When Zr substituting for Nb in NbMo2CrC2 [P3m1] (1 in 4) is calculated with HSE06 hybrid DFT (remark: doubtful: the average over energy may be far from the value at the Fermi level itself, and can even change the other way), the density of electronic states g(E) within roughly 0.4 eV on either side of the Fermi level is 0.385 states/eV per atom.
When tetragonal Mn₂Fe₅Ni₇ intermetallic [P4/mmm] is calculated with PBEsol+DMFT, the largest paramagnetic-state d-shell local moment at long times is 2.364 Bohr magnetons and the maximum short-time (τ = 0) d-shell moment is 2.891 Bohr magnetons.
We ran r2SCAN meta-GGA on the (010) surface of CaAgGe2 [P21/m] (6.4 Å film) (remark: doubtful) and found that its E_vac − EF is 3.61 eV.
When gallium replacing aluminum (next to 6 Al and 8 Ru) in orthorhombic Ru₃AuAl₄ intermetallic [Pmmm] (site fraction 1/16) is calculated with r2SCAN+SOC (remark: doubtful: it includes the strain energy of another functional's geometry), the energy of substitution is 0.86 eV.
When monoclinic Cd₄SeS₂Te [Cm] is calculated with LAK, the calculated bandgap energy is 1.10 eV.
When indium replacing tin (7-fold site) in cubic Ru₃Sn₇ intermetallic [Im-3m] (site fraction 1/28) is calculated with PET-MAD-S 1.6+D3(BJ) (machine-learned potential), the energy of substitution is 0.28 eV.
We ran DFT (PBEsol) on antimony replacing tin (site 1 of 2) in trigonal Au₃In₄Sn₂ intermetallic [P3m1] (site fraction 1/8) (remark: doubtful) and found that its energy of substitution is 0.38 eV.
We ran DFT (PBEsol) on antimony replacing tellurium (site 2 of 3) in a sheet of Hf₂TaS₃Te₃ (site fraction 1/9) and found that its E_vac − EF is 4.66 eV.
When an orthorhombic titanium monosilicide(010) slab [Cmcm] (18.6 Å thin film) is calculated with r2SCAN meta-GGA, the E_vac − EF is 3.48 eV.
When Zr substituting for Mg (4-fold site) in Mg2SiO4 [Cmc21] (1 in 12) is calculated with DFT (PBEsol) (remark: doubtful: the moment doesn't fit the electron count, so bands are partly filled on this k-mesh), the net magnetic moment of the simulation cell (spin only) is 1.708 Bohr magnetons and the largest atomic spin magnetic moment is 0.745 Bohr magnetons.
When tetragonal IrRh₂ intermetallic [I4₁/amd] is calculated with optB88-vdW, the density of electronic states g(E) within roughly 0.4 eV on either side of the Fermi level is 1.254 states/eV per atom.
When the (001) surface of Y2C [Fd-3m] (7.7 Å film) is calculated with DFT (PBEsol), the surface energy γ is 0.96 J m⁻².
When boron replacing carbon (next to 3 Si and 1 Ti) in trigonal NbTi₂SiC₄ [P3m1] (site fraction 1/16) is calculated with MACE-MPA-0 (machine-learned potential), the energy of substitution is 1.31 eV.
When Mn substituting for Cr in TaCr2 [Fd-3m] (1 in 16) is calculated with r2SCAN meta-GGA, the lattice constant a is 6.885 Å, the mean dopant–neighbour distance over the 6 closest atoms is 2.431 Å and the relative change in volume per atom is -0.367 %.
When the (10-10) surface of hexagonal MgSn₅ intermetallic [P-62m] (9.8 Å thin film) is calculated with rev-vdW-DF2, the density of electronic states g(E) within roughly 0.2 eV on either side of the Fermi level is 0.481 states/eV per atom.
When selenium replacing sulfur in rhombohedral LaYPS [R3m] (site fraction 1/7) is calculated with MS-PBEl, the density of electronic states g(E) within roughly 0.4 eV on either side of the Fermi level is 0.347 states/eV per atom.
We ran r2SCAN meta-GGA on the (100) surface of monoclinic barium oxide (BaO₄) [C2/c] (4.9 Å thin film) and found that its electron affinity (EA) is 4.38 eV.
We ran HSE06 hybrid DFT on a neutral interstitial hydrogen atom in monoclinic silver antimonate [C2/m] (30-atom supercell) and found that its calculated widest gap in the density of states around EF is 1.382 eV and its calculated energy of the lowest unoccupied state relative to the highest occupied state is 0.000 eV. As measured, undoped AgSbO3 (phase not stated) has a band gap of 2.3 eV.
When an orthorhombic Rb₃TaSe₂Po₂(110) slab [Fmm2] (12.7 Å thin film) is calculated with HSE06 hybrid DFT, the electron affinity (EA) is 2.95 eV.
We ran r2SCAN meta-GGA on Nb substituting for Mn in MnCo2Ge [Fm-3m] (1 in 8) and found that its density of electronic states g(E) within roughly 0.4 eV on either side of the Fermi level is 0.285 states/eV per atom, its spin polarisation in the vicinity of the Fermi level is 75.72 %, its net magnetic moment of the simulation cell (spin only) is 38.01 Bohr magnetons and its largest atomic spin magnetic moment is 3.356 Bohr magnetons.
We ran r2SCAN meta-GGA on Ga substituting for Al in Cu2Sb-type MnAlGe [P4/nmm] (1 in 8) and found that its density of electronic states g(E) within roughly 0.4 eV on either side of the Fermi level is 0.361 states/eV per atom, its spin polarisation in the vicinity of the Fermi level is 29.48 %, its net magnetic moment of the simulation cell (spin only) is 19.09 Bohr magnetons and its largest atomic spin magnetic moment is 2.640 Bohr magnetons.
We ran optB88-vdW on the neutral nitrogen vacancy (next to 1 Al) in monoclinic In₄Al₂N₅As [Cm] (36-atom cell, chemical potentials of the pure elements) (remark: doubtful: it includes the strain energy of another functional's geometry) and found that its formation enthalpy is 2.28 eV.
When a neutral interstitial oxygen atom in rhombohedral BaGa intermetallic [R-3m] (28-atom supercell) is calculated with r2SCAN meta-GGA, the largest displacement of a host atom is 0.388 Å.
We ran r2SCAN+SOC on calcium replacing indium in rock-salt indium phosphide [Fm-3m] (site fraction 1/16) and found that its energy of substitution is -1.93 eV.